Simulation summary

| compound | symmetry | case | functional | surface formation energy [J/m2] |
|---|---|---|---|---|
| BaBiSe3 | P212121 | (100) surface | DFT (r2SCAN) | 0.39 |